formula & functional & remark & thermochemical reaction threshold ΔE(0 K) [eV] \\
\hline
gas-phase dissociative electron attachment e⁻ + SnMe2(NMe2) → SnMe2⁻ + NMe2 & r2SCAN-D4//ωB97X-D3(BJ) & not checked against measurements & 0.69 \\